Computed values

Formula	Space group	Case	Method	Remark	Result
NbMoCoAl9 intermetallic	P312, #149	substitutional silver impurity at the aluminum site (AgAl) (site 3 of 4), 1 in 27	r2SCAN	-	ΔE_sub 1.28 eV
CuAl5 intermetallic	Pmmm, #47	(110) face, 11.2 Å film	r2SCAN	doubtful	DOS within ~0.2 eV of EF 0.393 states/eV per atom